reaction Rh(C2H4)2(acac)* → Rh(C2H4)(acac)* + C2H4* on Rh(111) precovered with 23.5 B per nm², 1.57 nm² cell, acac: acetylacetonate by RPBE//rev-vdW-DF2 (remark: the layer has a lower arrangement that the search missed; the surface itself rearranges; the search may have missed a lower arrangement of the layer) => Ea,app (from the gas-phase reactant) 0.22 eV
HCOOH* dissociating to HCO* + OH* on Ru(10-15) carrying 1.8 preadsorbed ethylbenzene per square nanometre, 1.69 nm² cell, PhEt: ethylbenzene by rev-vdW-DF2 (remark: this method missed its lab check on clean surfaces' barriers; any barrier to entering the layer is left out) => Ea,app (from the gas-phase reactant) -0.95 eV
reaction Ir(EtCp)(cod)* → Ir(EtCp)* + cod* on Ir(211) precovered with 1.1 (EtCp) per nm², 1.82 nm² cell, cod: 1,5-cyclooctadiene by optB88-vdW//rev-vdW-DF2 (remark: the same calculation in rev-vdW-DF2 missed its lab check on clean surfaces' barriers; the layer rearranges into a higher form than its reference, and a lower one may exist; close to its periodic image, so may depend on the cell's size; the search may have missed a lower arrangement of the layer; only an estimate, as no saddle converged) => Ea,app (from the gas-phase reactant) -2.74 eV
surface reaction HCOOH(ads) → HCO(ads) + OH(ads) on (CH3)3CN-covered Mo(110) (2.9 (CH3)3CN per nm²), surface cell area 1.75 nm² by r²SCAN+rVV10//rev-vdW-DF2 (remark: the same calculation in rev-vdW-DF2 missed its lab check on clean surfaces' barriers; any barrier to entering the layer is left out) => Ea,app (from the gas-phase reactant) -1.19 eV
reaction NiCp2* → Ni(Cp)* + (Cp)* on Ni/Si-terminated NiSi(111) precovered with 1.3 (Cp) per nm², surface cell area 1.54 nm² by r²SCAN+rVV10//rev-vdW-DF2 (remark: the same calculation in rev-vdW-DF2 missed its lab check on clean surfaces' barriers; any barrier to entering the layer is left out; the saddle is mainly another motion than the bond's breaking) => Ea,app (from the gas-phase reactant) -0.28 eV
CH4* scission to CH3* + H* on Si-terminated IrSi (011) (axis convention b < a < c) precovered by 10.2 F nm⁻², surface cell area 1.57 nm² by rev-vdW-DF2 (remark: this method missed its lab check on clean surfaces' barriers; the layer has a lower arrangement that the search missed; the surface itself rearranges; the layer rearranges into a lower form than its reference; the search may have missed a lower arrangement of the layer; may include a further rebuilding of the surface; a reactant or product has no intact minimum) => Ea,app (from the gas-phase reactant) 0.96 eV, TS energy shift, covered minus clean surface, gas-referenced 0.04 eV
the reaction SiHCl3* → SiHCl2* + Cl* on Si-terminated Mo3Si(110) precovered with 7.4 Br per nm², 1.35 nm² cell by RPBE//rev-vdW-DF2 (remark: the barrier may be too high, as the path starts above the reactants' lowest state; the layer rearranges into a higher form than its reference, and a lower one may exist; a lower path may have been missed) => Ea,app (from the gas-phase reactant) 3.67 eV
O loss from WOF4* to give WF4* and O* on the Si-terminated (112) facet of tetragonal-phase WSi2 already carrying 5.6 I adatoms per nm², surface cell area 1.24 nm² by r²SCAN+rVV10//rev-vdW-DF2 (remark: the same calculation in rev-vdW-DF2 missed its lab check on clean surfaces' barriers; the layer has a lower arrangement that the search missed; the surface itself rearranges; the layer rearranges into a higher form than its reference, and a lower one may exist; may include a further rebuilding of the surface; DFT didn't follow the whole path) => Ea,app (from the gas-phase reactant) 1.98 eV
the reaction SiClI3* → SiI3* + Cl* on Si-terminated hexagonal MoSi2(10-11) by RPBE//rev-vdW-DF2 (remark: the surface itself rearranges) => Ea,app (from the gas-phase reactant) 1.39 eV
reaction Ru(C6H6)(chd)* → Ru(cyclo[CH2CHCHCHCHCH])(C6H6)* + H* on Al-terminated RuAl(100) precovered with 16.1 H per nm², 1.61 nm² cell, chd: 1,3-cyclohexadiene by r²SCAN+rVV10//rev-vdW-DF2 (remark: the same calculation in rev-vdW-DF2 missed its lab check on clean surfaces' barriers; any barrier to entering the layer is left out; DFT didn't follow the whole path) => Ea,app (from the gas-phase reactant) 0.14 eV